DFT results

Q: What does vdW-DF2 give for Hf3TiZn4 (Im-3m) (remark: doubtful: it includes the strain energy of another functional's geometry)?
A: The energy of mixing from TiZn and HfZn in the P4/mmm structure is 16.32 meV/atom.